We ran transition-state theory on rev-vdW-DF2//r2SCAN+rVV10 on the reaction [C6H6N]* + W(CO)6 → [C6H6N]W(CO)5* + CO at a full inhibitor layer of aniline (bound by aniline + OH* → C6H6N* + H2O; 4.5 per nm²) on amorphous Al2O3 with 7.2 OH per nm² (1.11 nm² cell, gas at 10 Pa) (remark: not checked against measurements; a structure isn't fully relaxed; from a constrained structure, not a true saddle; one patch of a glass that a learned potential made; the slab has a lower form; with estimated vibrations) and found that its Arrhenius E$_a$ of the reaction from the adsorbed state at 250 °C is 5.04 eV, its log k (base 10, k in s⁻¹) for the surface reaction from the adsorbed state at 250 °C is -36.4 and its log10 of the fraction of impinging molecules that react at 250 °C is -51.1.
When the reaction Zr(NMe2)4 → C8H23N4Zr* + H* (by C-H scission; Zr(NMe2)4 = tetrakis(dimethylamido)zirconium) at a full inhibitor layer of (dimethylamino)trimethylsilane (bound by SiMe3(NMe2) → SiC5H14N* + ½ H2; 2.0 per nm²) on clean (110) surface of tungsten (1.48 nm² supercell, gas pressure 10 Pa) is calculated with transition-state theory on rev-vdW-DF2//r2SCAN+rVV10 (remark: not checked against measurements; an unconfirmed saddle; the inhibitors move aside, over an unknown barrier; with estimated vibrations), the Arrhenius E$_a$ of the reaction from the adsorbed state at 250 °C is 0.75 eV, the log k (base 10, k in s⁻¹) for the surface reaction from the adsorbed state at 250 °C is 0.7 and the log10 of the fraction of impinging molecules that react at 250 °C is -14.0.
When the reaction [C4H7O2]* + Mo(CO)6 → [C4H7O2]Mo(CO)5* + CO at a full inhibitor layer of butanoic acid (bound by nPrCOOH + OH* → C4H7O2* + H2O; 3.4 per nm²) on amorphous SiO2 with 4.1 OH per nm² (1.45 nm² cell, gas at 10 Pa) is calculated with transition-state theory on rev-vdW-DF2//r2SCAN+rVV10 (remark: not checked against measurements; an unconfirmed saddle; one patch of a glass that a learned potential made; the slab has a lower form; with estimated vibrations), the Arrhenius E$_a$ of the reaction from the adsorbed state at 250 °C is 1.00 eV, the log k (base 10, k in s⁻¹) for the surface reaction from the adsorbed state at 250 °C is 3.1, the base-10 logarithm of the reverse rate coefficient in s⁻¹ at 250 °C is 11.1 and the log10 of the fraction of impinging molecules that react at 250 °C is -10.0.
When the reaction HfCl4 → HfCl3* + Cl* at a full inhibitor layer of iodoethane (bound by EtI → C2H4* + I* + ½ H2; 2.5 per nm²), less one molecule per cell, on clean (0001) surface of ruthenium (1.57 nm² supercell, gas pressure 10 Pa) is calculated with transition-state theory on r2SCAN+rVV10 (remark: not checked against measurements; from a constrained structure, not a true saddle; with estimated vibrations), the Arrhenius E$_a$ of the reaction from the adsorbed state at 250 °C is 0.59 eV, the log10 A (s⁻¹), reaction from the adsorbed state, 250 °C is 13.1, the log k (base 10, k in s⁻¹) for the surface reaction from the adsorbed state at 250 °C is 7.5, the base-10 logarithm of the reverse rate coefficient in s⁻¹ at 250 °C is 7.9 and the log10 of the forward rate per site in s⁻¹ at 250 °C, ignoring the reverse reaction is 4.1.
We ran transition-state theory on rev-vdW-DF2//r2SCAN+rVV10 on the reaction N-H* + MoCl5 → N-MoCl4* + HCl at a full inhibitor layer of CF3C2H4SH (bound by CF3C2H4SH + NH2* → C3H4SF3* + NH3; 3.4 per nm²), less one molecule per cell, on amorphous Si$_3$N$_4$ surface with 4.3 NH$_2$ nm⁻² and 4.3 NH nm⁻² (1.16 nm² supercell, gas pressure 10 Pa) (remark: not checked against measurements; from a constrained structure, not a true saddle; its edge-sharing tetrahedra may be unusually reactive; one patch of a glass that a learned potential made; the reference layer relaxed to a lower form; the slab has a lower form; with estimated vibrations) and found that its Arrhenius E$_a$ of the reaction from the adsorbed state at 400 °C is 0.91 eV, its log k (base 10, k in s⁻¹) for the surface reaction from the adsorbed state at 400 °C is 5.6 and its log10 of the fraction of impinging molecules that react at 400 °C is -6.3.
When the reaction Hf(NEtMe)4 → Hf(NEtMe)3* + NEtMe* (Hf(NEtMe)4 = tetrakis(ethylmethylamido)hafnium) on pristine amorphous HfO$_2$ (1.19 nm² supercell, gas pressure 10 Pa) is calculated with transition-state theory on optB88-vdW//r2SCAN+rVV10 (remark: r2SCAN+rVV10 missed its lab check on sticking probabilities; crowded by its periodic images; one patch of a glass that a learned potential made; the adsorbed molecule has a nearly broken bond), the Arrhenius E$_a$ of the reaction from the adsorbed state at 250 °C is 0.38 eV and the log k (base 10, k in s⁻¹) for the surface reaction from the adsorbed state at 250 °C is 8.4.